Compound, Symmetry, Functional, Result, expt.
yttrium antimonide, P-6m2, "Boltzmann transport at a constant relaxation time (r2SCAN's bands fitted to HSE06's, with spin-orbit coupling)", maximum n-type power factor at 600 K (τ = 10 fs) 45.4 μW/(cm K²); best-axis power factor S²σ at optimal electron doping at 600 K for a relaxation time of 10 fs 65.8 μW/(cm K²); thermopower of the undoped material at 600 K 26 uV/K; conductivity effective mass at an electron concentration of 10²⁰ cm⁻³ and 600 K 0.23 m₀; CRTA Seebeck coefficient α at an n-type carrier density of 10²⁰ cm⁻³ and 600 K -61 uV/K; conductivity effective mass at a hole concentration of 10²⁰ cm⁻³ and 600 K 0.11 m₀, -
K4RuGe, P4/nmm, DFT (r2SCAN), computed E_g 0.00 eV, -
ScVCoB6, P2/m, DFT (r2SCAN), shear modulus μ 210 GPa; Young modulus 494 GPa, -
copper(I) oxide, Pn-3m, the Bethe-Salpeter equation (on r2SCAN's bands), BSE-calculated electron–hole binding energy of the lowest-lying spin-singlet exciton 0.085 eV; singlet–triplet exchange splitting of the lowest exciton 29.7 meV; energy difference ΔE between the first non-dark singlet state and the lowest singlet state 85 meV, exciton binding energy 150 meV (free exciton)